Computed values

monoclinic Li2PaTaO6 (P2_1/c, No. 14) | DFT-r2SCAN | principal EFG component Vzz at the Ta site: -1.72 ×10²¹ V/m² | ηQ(Ta): 0.41 | absolute value of the nuclear quadrupole coupling constant of tantalum: 132 MHz | highest zero-field quadrupole resonance frequency of the Ta nuclei: 27.7 MHz
tetragonal SrZnGaAl2 (I4mm, No. 107) | DFT-r2SCAN | mean Sr Bader volume: 18.8 Å3 | mean Zn Bader volume: 24.3 Å3 | mean Ga Bader volume: 28.4 Å3 | mean Al Bader volume: 15.4 Å3